First-principles data

a-InGaO (In:Ga = 1:5), O atom (bonded to 1 In and 3 Ga; 2.37 Å from the defect) at interstitial H (charge -1; as H on metal; nearest metals Ga at 1.7 Å, In at 1.8 Å, Ga at 2.3 Å, In at 2.8 Å and Ga at 3.6 Å) | DFT (r2SCAN) (remark: not checked against measurements; a learned potential made the glass; usually not the lowest form at this charge; without the cell's charged background, about 0.2 eV higher per unit of positive charge; with the core hole its sign may differ) | ΔE<sub>B</sub>(O 1s, initial state) with respect to the pristine-film O average: 0.62 eV | O 1s binding energy shift in the initial-state approximation, relative to the same atom without the defect: -0.18 eV
amorphous indium gallium zinc oxide with an atomic ratio of In:Ga:Zn = 2:1:2, Zn atom (bonded to 4 O; 3.54 Å from the defect) at interstitial H (charge +1; as a hydroxyl; nearest metals Zn at 2.5 Å, Zn at 2.6 Å, In at 2.8 Å, In at 2.8 Å and In at 3.2 Å) | LAK on r²SCAN geometries (remark: such values missed their lab check; a learned potential made the glass; includes a lasting rearrangement of the glass) | ⁶⁷Zn NQCC (C_Q): 21.9 MHz